DFT results

GeMoSi5W2 (Cm), (010) surface, 4.6 Å film | PBEsol | specific surface energy 2.31 J/m2
C2SiTa (P3m1), P on the C site (next to 3 Si and 1 Ta), 1 in 18 | PBE | cell length a 3.238 angstrom | lattice constant c 5.609 angstrom | mean dopant-site bond length (CN = 4) 2.307 angstrom | lattice volume change on a per-atom basis 2.193 %
AlGaNP (P3m1), (11-20) surface, 3.5 Å film | r2SCAN (remark: doubtful: it includes the strain energy of another functional's geometry) | specific surface energy 0.46 J/m2
Si2Sr (I4_1/amd), (110) surface, 6.1 Å film | LDA | average nearest-neighbour interatomic distance 2.576 angstrom | extent of the slab's atomic coordinates along the surface normal 4.690 angstrom | shortest interatomic distance 2.291 angstrom
3C-GaP | PBE (remark: doubtful: the k-points may have missed a band edge, or a crossing of bands) | theoretical widest DOS gap near the Fermi level EF 1.653 eV | theoretical occupied-unoccupied gap 1.653 eV; vs experiment: band gap 2.3 eV (zinc-blende, indirect)
O3SrTi (P4/mmm), Ta on the Ti site, under -0.75% of biaxial strain in the (001) plane, 1 in 8 | optB88-vdW (remark: doubtful: it includes the strain energy of another functional's geometry) | ΔE_sub 0.80 eV
AlB6N7 (R3) | rVV10 | cell length a 6.802 angstrom | lattice constant c 9.959 angstrom
GeFe2O4 (Fd-3m) | rSCAN | magnetic moment per atom 1.14 μ_B/atom
Bi4SeTe5 (Pm) | PBE+D3(BJ) | cell length a 7.515 angstrom | unit cell dimension b 4.339 angstrom | lattice constant c 10.29 angstrom | ρ 7.916 g cm⁻³ | average nearest-neighbour interatomic distance 3.036 angstrom | lattice parameter β (conventional cell) 104.0 degrees
TaNbAsP (Imm2) | PET-OMAD-S (machine-learned potential) | bulk modulus B 180 GPa
HfS4Zr (C2/m), nanosheet, 1 layer | HSE06@PBE | electron affinity 4.87 eV
CNb2Sn MAX phase | SCAN | density of states within about 0.4 eV of the Fermi energy 0.460 states/eV per atom
TiVGeSi3 (C2), (100) surface, 6.3 Å film | PBE | workfunction 4.28 eV
HfSeTe (P3m1) | vdW-DF2 (remark: doubtful: it includes the strain energy of another functional's geometry) | enthalpy of formation -0.97 eV/atom
HfN6Ti4Zr (Pm) | PBE | density of states within about 0.4 eV of the Fermi energy 0.402 states/eV per atom
Ge5N8Si (R-3m) | PBE | theoretical widest DOS gap near the Fermi level EF 2.240 eV | theoretical occupied-unoccupied gap 2.240 eV